Task: estimate the DFT-LDA result for Ni<sub>3</sub>Fe<sub>2</sub>Mn [P2/m].
Answer: average DOS within approximately ±0.2 eV of the Fermi level 1.055 states/eV per atom, spin polarisation in the vicinity of the Fermi level -2.49 % and maximum atom-resolved spin moment 2.662 μB

Task: estimate the PBE+D3 result for tetragonal SiS<sub>2</sub> (remark: doubtful: it includes the strain energy of another functional's geometry).
Answer: ΔE relative to Ibam 14.80 meV per atom

Task: estimate the DFT (PBE) result for ordered Sn<sub>0.125</sub>Si<sub>0.875</sub>C [R3m] ((0001) plane strained biaxially by +3%).
Answer: out-of-plane strain ε<sub>⊥</sub> for the (0001) orientation -0.615 %

Q: What does rev-vdW-DF2 give for W3MoSe6Te2 [P3m1]?
A: The electron band mass is 0.55 m_e.

Q: What does r2SCAN meta-GGA give for Ga<sub>3</sub>Ag [Cmmm]?
A: The enthalpy of formation is 0.11 eV per atom.

Q: What does r2SCAN meta-GGA give for Hf<sub>3</sub>Si<sub>3</sub>N<sub>8</sub> [C2]?
A: The lattice parameter along the a axis is 9.278 Å, the unit cell dimension b is 7.335 Å, the cell length c is 6.596 Å, the calculated density is 7.485 g cm⁻³, the mean nearest-neighbour (NN) spacing is 1.793 Å and the conventional-cell β is 133.7 degrees.

Task: estimate the DFT (PBEsol) result for SnHfSr<sub>2</sub>O<sub>6</sub> [I4/m] ((001) plane strained biaxially by -2%).
Answer: energy relative to the unstrained structure 10.71 meV per atom and average in-plane normal stress (+ tensile, − compressive) -6.347 GPa

Q: What does PBE0 give for AlB<sub>3</sub>N<sub>4</sub> [P-6m2]?
A: The calculated smallest direct gap is 4.456 eV.

Q: What does r2SCAN meta-GGA give for AlLa<sub>3</sub>O<sub>6</sub> [Amm2]?
A: The calculated band gap is 3.52 eV.

Task: estimate the CHGNet 0.3.0 (machine-learned potential) result for hcp Lu (remark: without LO-TO splitting).
Answer: ω<sub>max</sub>(Γ) 86 cm⁻¹

Q: What does DFT (PBE) give for Mg<sub>4</sub>S<sub>2</sub>SeTe [P3m1] ((0001) plane strained biaxially by -1.5%) (remark: without LO-TO splitting)?
A: The ω<sub>max</sub>(Γ) is 382 cm⁻¹.

Q: What does r2SCAN meta-GGA give for ZnS [P3m1] (-2.4% biaxial strain in the (0001) plane)?
A: The out-of-plane strain ε<sub>⊥</sub> for the (0001) orientation is 1.487 %.